compound & symmetry & case & theory & remark & electron effective mass [m_e] \\
\hline
sulphur trioxide & P-421c & pressure: 3 GPa & r²SCAN+rVV10 & - & 0.72 \\
MgHg3Se2Te2 & Cmm2 & - & r²SCAN & doubtful: the gap is so narrow that the bands may be inverted & 0.03 \\
BeCu2I4 & I-42m & - & MS0 & - & 0.25 \\
Si2C3 & C2/m & uniaxial strain ∥ [100]: +1% & PBEsol+D3(BJ) & - & 0.57 \\
C5H10N2Se2 & C2/c & lattice fixed to that of C5H10N2S2 & rVV10 & - & 3.36 \\
Ge2ZrSnO6 & Pm & - & r²SCAN & - & 0.66 \\
BaAuF5 & P-1 & - & HSE06 & doubtful & 2.00 \\
LiLa2FeO6 & R-3 & +0.75% uniaxial strain along [0001] & PBEsol & not the ground state & 1.10 \\